DFT (PBEsol) run on Si self-diffusion along the Σ9 (221)[1-10] symmetric tilt grain boundary in diamond-cubic Si, q = 0 e (remark: not checked against measurements) finished: formation energy of the Si self-interstitial = 2.18 eV